First-principles data

[TM] Ba4PbAt4 (C2/m), (110) surface, 9.6 Å film: ionization potential = 3.0 eV